Simulation summary

* Hf3SiN, film with its surfaces parallel to the (110) planes, about 10 Å thick (on the ordered crystal's own axes): r²SCAN density of states within about 0.2 eV of the Fermi level 0.609 states/eV per atom
* Nb2Cu3Al (P63/mmc), (10-10) surface, 12.8 Å film: PBEsol density of states within about 0.2 eV of the Fermi level 1.124 states/eV per atom